r2SCAN+rVV10 run on Ni2BiCuIn8 (P422) finished: computed electronic band gap = 0.00 eV